{"compound": "titanium monoselenide (TiSe)", "space_group": "Pnma, No. 62", "system": "(1 0 0) face, outermost layer Se, subsurface 2 Ti", "method": "r2SCAN", "E_vac − E_F [eV]": 4.76}